First-principles data

At the rev-vdW-DF2 on r²SCAN+rVV10 geometries level, one Au atom on a substrate-free 1T-ZrS2 single layer with an isolated S vacancy in the upper atomic plane of S (remark: not checked against measurements) shows a top-to-bottom penetration barrier (E_b) from the as-landed adsorbed state of 2.72 eV and a bottom-to-top penetration barrier (E_b) from the as-landed adsorbed state of 0.36 eV.

According to r²SCAN+rVV10, one Sr atom on free-standing graphene with a divacancy whose 4 rim atoms are each terminated by one H (remark: not checked against measurements) has a trans-sheet penetration energy barrier measured from the as-landed position of 3.47 eV and a permeation barrier across the sheet, referenced to the lowest-energy site of 3.56 eV.

At the HSE06+rVV10 on r²SCAN+rVV10 geometries level, one Ni atom on a free-standing 1H-WSe2 sheet with an O impurity on one Se site of the upper surface (remark: not checked against measurements) shows a top-to-bottom penetration barrier (E_b) from the as-landed adsorbed state of 2.03 eV and a bottom-to-top penetration barrier (E_b) from the as-landed adsorbed state of 2.41 eV.

At the RPBE on r²SCAN+rVV10 geometries level, one Cu atom on free-standing monolayer 1H-WS2 with a vacancy of one W and three of its S neighbours (cut from the upper face) (remark: not checked against measurements; leaving the opening costs more) shows a top-to-bottom penetration barrier (E_b) from the as-landed adsorbed state of 0.01 eV and a bottom-to-top penetration barrier (E_b) from the as-landed adsorbed state of 0.00 eV.